Simulation summary

AgIn₂PSe₂ in I4̄m2; r2SCAN+rVV10; vibrational entropy (50 K): 49.8 J/(mol K); vibrational entropy (100 K): 105.6 J/(mol K); vibrational entropy (200 K): 187.8 J/(mol K); vibrational entropy (298 K): 242.4 J/(mol K); vibrational entropy (600 K): 343.8 J/(mol K); vibrational entropy (1000 K): 419.4 J/(mol K)